First-principles data

At the PBEsol+DMFT at 600 K, paramagnetic level, Sr2BiOsO6 in C2/m, No. 12 shows a DMFT instantaneous local magnetic moment of 2.701 μB, a long-lived local magnetic moment (DMFT) of 2.41 μB and a charge gap of the paramagnetic DMFT solution of 0.4 eV. According to r2SCAN+DMFT at 600 K, paramagnetic, Sr4Mo4O11 in P4/mmm, No. 123 has a DMFT instantaneous local magnetic moment of 2.058 μB, a long-lived local magnetic moment (DMFT) of 1.18 μB and a charge gap of the paramagnetic DMFT solution of 0.0 eV. According to PBEsol+DMFT at 600 K, paramagnetic, Na2RuO3 in C2/m has a DMFT instantaneous local magnetic moment of 2.05 μB, a long-lived local magnetic moment (DMFT) of 1.69 μB and a charge gap of the paramagnetic DMFT solution of 0.0 eV. According to PBEsol+DMFT at 600 K, paramagnetic, LiBa2Fe2N3 in C2/c, No. 15 has a DMFT instantaneous local magnetic moment of 2.883 μB, a long-lived local magnetic moment (DMFT) of 2.63 μB and a charge gap of the paramagnetic DMFT solution of 0.0 eV. According to r2SCAN+DMFT at 600 K, paramagnetic, cubic perovskite strontium chromite in Pm-3m, No. 221 has a DMFT instantaneous local magnetic moment of 2.248 μB, a long-lived local magnetic moment (DMFT) of 1.66 μB and a charge gap of the paramagnetic DMFT solution of 0.0 eV.